Calculations on ordered NiGe0.5Si0.5 (P2_1, #4) with PET-OMat-S (machine-learned potential) yield an atomic volume of 12.3 Å^3/atom.
Calculations on AsGa2N (Cm, #8) with DFT-PBE yield an atomic volume of 17.4 Å^3/atom.